Within DFT-r2SCAN, ScCu2InO4 (space group P-3m1) (+3% biaxial strain in the (0001) plane, other dimensions held) is found to have a half-trace of the in-plane stress tensor (compression negative) of 7.415 GPa.
Within DFT-PBE, K8GaNbO8 (space group C2/m) is found to have a V/N of 21.1 Å³ per atom.
Ge6SiC5 (space group Cm) (under 4 GPa) was studied in DFT-PBEsol, where its calculated band gap E_g equals 0.00 eV.
CoPt2Ni3Si6 (space group P4mm) was studied in PW91, where its calculated band gap E_g equals 0.00 eV.
Within DFT (LDA), alpha-GeTe (space group R3m) ((0001)-plane biaxial strain: -1.6%) is found to have a total energy per atom referenced to zero strain of 4.529 meV/atom and a half-trace of the in-plane stress tensor (compression negative) of -1.785 GPa.
In3PAsSb (space group Imm2) was studied in r2SCAN+rVV10 (remark: doubtful: the gap is so narrow that the bands may be inverted), where its orientationally averaged effective hole mass (harmonic average) equals 0.067 m₀.
SnSi5C6 (space group P3m1) was studied in DFT-PBEsol, where its a equals 3.158 Å, its c equals 15.57 Å, its density equals 4.088 g/cc and its mean nearest-neighbour (NN) spacing equals 1.896 Å.
Within DFT-PBEsol, MnZn4 (space group Im-3m) (remark: not the ground state) is found to have a V/N of 17.8 Å³ per atom.
Rb4HfPtBr12 (space group P-3m1) was studied in DFT-PBEsol, where its heat of formation equals -1.45 eV/atom.
ordered Ta0.25Nb0.75Co2 (space group P3m1) (nonmagnetic calculation) was studied in DFT (LDA), where its density of states within about 0.4 eV of the Fermi energy equals 1.457 states/eV per atom.
As measured, Co (P63/mmc) has an ordered moment of 1.72 μB (for Co, 0 K, neutron diffraction). Within WC, hcp Co is found to have a density of states within about 0.2 eV of the Fermi energy of 0.824 states/eV per atom, a spin polarization near E_F of -62.98 % and a largest atomic spin magnetic moment of 1.593 μB.
Within PET-OMAD-S (machine-learned potential), MgGa2P2 (space group P63/mmc) is found to have a V/N of 19.0 Å³ per atom.